First-principles data

At the r2SCAN with HSE06 band edges level, a gadolinium dopant on a barium site in tetragonal perovskite barium titanate (each chemical potential set to the energy per atom of the pure element) (remark: the perfect host is probably unstable at 0 K; the guest's 4f shell is frozen; not checked against measurements) shows a formation energy with Fermi level in mid gap of -2.01 eV and a most stable charge with Fermi level in mid gap of 1 e.
According to r2SCAN+rVV10 on rev-vdW-DF2 geometries, an ordered monolayer of the thiol C10H5F17S (R-SH → RS* + ½ H2, R = 1H,1H,2H,2H-perfluorodecyl) on bare (110)-oriented NiAl surface (2.47 molecules per square nanometre, with 2 in the computational cell) (remark: not checked against measurements) has a reaction energy per molecule (from the uncoated surface and the gas, negative if favourable) of -1.98 eV and a work function of the uncoated surface of 4.86 eV.
At the PBE0-D3(BJ)//ωB97X-D3(BJ) level, gaseous Co(CH3NC(CH3)NCH2)(Me-amd) (Me-amd: N,N'-dimethylacetamidinate) (remark: spin-contaminated) shows an energy of the quintet relative to the triplet of 4.4 kJ/mol and an energy of the singlet relative to the triplet of 47.0 kJ/mol.
At the PBEsol level, Hf0.25Zr0.75O2 (polar orthorhombic Pca2₁) doped with Ba on 3.12% of the cation sublattice and charge-balanced by vacancies on 1.56% of O sites (zero stress, single Zr24Hf7BaO63 SQS, single domain, axis 1 ∥ long axis, axis 3 ∥ P (fluorite reference)) (remark: not checked against measurements) shows a piezoelectric constant e33 of -1.49 C/m², a piezoelectric constant e31 of -1.53 C/m², a piezoelectric constant e32 of -1.84 C/m², a piezoelectric constant e15 of -0.26 C/m² and a piezoelectric constant e24 of 0.66 C/m².
At the transition-state theory on r2SCAN+rVV10 with RPBE's prefactor level, a single P adatom on the Ni(100) surface (remark: this method missed its lab check on barriers) shows a rate per path of hopping in the easiest direction (25 °C) of 6e-10 s⁻¹, a rate per path of hopping in the easiest direction (100 °C) of 1.6e-05 s⁻¹, a rate per path of hopping in the easiest direction (250 °C) of 1.8 s⁻¹ and a rate per path of hopping in the easiest direction (400 °C) of 1100 s⁻¹.
At the ωB97M-V/SMD//B3LYP-D4 with 12 explicit outer waters level, Ba(HO2)(H2O)8+ = Ba(HO2)(OH)(H2O)5 + 2 H2O + H+ (aqueous) (ligand, in any protonation state: peroxide) (remark: this method missed its lab check; the method's mean absolute error on like measurements is 1.6 log units; a species may have a lower form) shows a pKa at 25 °C of 16.7 and a standard Gibbs energy of reaction at 25 °C of 95.6 kJ/mol.
At the HSE06 level, Ga on Al's site near the interface of Al2O3 on GaN(0001) (1.1 Å into the amorphous Al2O3 from interface 2, the N face, (000-1), of GaN against Al2O3, at a site bonded to 1 N + 4 O) (remark: one site in one model; this method missed its lab check) shows an isotropic N-14 hyperfine coupling of the atom with the most spin (charge state +1) of 29.3 MHz.
According to RPBE on rescaled r2SCAN geometries, a free-standing 0.71 nm thick (111) film of cubic gold [Fm-3m, cubic] (3 layers of atoms, upper face decorated with ordered hydrogen adatoms at an areal density of 6.8 nm⁻²) (remark: this method missed its lab check on elements' work functions) has a work function (mean of the top and bottom faces) of 4.97 eV.
According to PBEsol + harmonic transition-state theory on rescaled r2SCAN geometries and vibrations, nitrogen interstitial migration in cubic silver [Fm-3m, cubic] (p(NH3) = p(H2) = 1 bar, assuming a dilute solution and no compound formation) (remark: the same calculation in r2SCAN missed its lab check on diffusivities) has a log10 of the permeability in atoms/(m s) (100 °C) of -36.0, a log10 of the permeability in atoms/(m s) (400 °C) of -9.2 and a log10 of the permeability in atoms/(m s) (800 °C) of 3.4.
According to r2SCAN, a hydrogen–boron defect pair (H_i–B_Si) in 3C-silicon carbide (3C polytype, charge 0, C3v symmetry, atom: the defect's H, with 1 C as neighbours) has an on-site force constant (stiffest axis, with all other atoms held) of 33.3 eV/Å², an on-site force constant (middle axis, with all other atoms held) of 1.35 eV/Å², an on-site force constant (softest axis, with all other atoms held) of 1.34 eV/Å² and a harmonic zero-point energy with H less that with D of 74 meV.
According to optB88-vdW//rev-vdW-DF2, PF3 on nickel-terminated δ-Ni2Si(100) (axes b < a < c) with a pre-existing SiCl coverage of 8.6 per nm² (simulation cell of 1.05 nm² in the surface plane) (remark: the same calculation in rev-vdW-DF2 missed its lab check on clean surfaces; the layer rearranges into a lower form than its reference; it binds differently on the clean surface) has a change in adsorption energy from the clean surface (positive if weaker) of 1.39 eV.
At the r2SCAN+rVV10 level, a polar tetragonal (P4mm) PbZr0.5Ti0.5O3(001) slab between the (001) faces of two short-circuited vanadium electrodes (16 cation planes thick, ending in (Zr,Ti)O2 below and PbO above, ordered alloy, bcc V strained to fit the film, single domain) (remark: not checked against measurements; the electrode is strained by up to 5.3%; a band edge is near the Fermi level in r2SCAN+rVV10, so carriers may spill into the film; an interface reacted; carriers spilled into the film in r2SCAN+rVV10, so barriers and fields reflect a pinned band edge, not the interface; such voltages were far off in lab checks, mostly with the wrong sign) shows a built-in voltage (top electron barrier minus bottom, at zero displacement field) of 1.10 V.
According to HSE06, oxygen interstitial near the heterointerface of an amorphous HfO2 film on amorphous In2O3 (host a-HfO2, depth from interface 1: 3.1 Å, bonded neighbors: 3 Hf at q = 0, 3 Hf at q = -2) (remark: one site in one model; the defect moves or rebonds away from this site) has a net spin moment (charge state 0) of 0.00 μB, a length of the O atom's shortest bond, to Hf (charge state 0) of 2.053 Å and an intrinsic atomic orbital (IAO) charge of the O atom (charge state 0) of -0.77 e.
At the CCSD(T)//ωB97X-D3(BJ) level, the gas-phase dissociative ionization e⁻ + AsH2(SMe) → AsH2 + SMe⁺ (rearranged) + 2 e⁻ (remark: not checked against measurements) shows a thermochemical threshold energy at 0 K of 10.29 eV.
At the rev-vdW-DF2 level, Cl(ads) on CoSi2(111) (Si termination, CH3 precoverage 5.4 nm⁻²) (simulation cell of 1.12 nm² in the surface plane) (remark: the surface itself rearranges; the layer rearranges into a lower form than its reference) shows a shortest bond from adsorbate Cl to surface Si of 2.14 Å.
According to rev-vdW-DF2//r2SCAN+rVV10, the reaction O-H* + O-BF2* → (O)2BF* + HF (later ligand exchange; following O-H* + BF3 → O-BF2* + HF; the grafted B is bonded to one O and one OH of the surface) on amorphous SiO2 with 4.1 OH per nm² (1.45 nm² cell) (remark: r2SCAN+rVV10 missed its lab check on barriers; one patch of a glass that a learned potential made) has an activation barrier of 0.96 eV and a reverse barrier (from the adsorbed products) of 0.53 eV.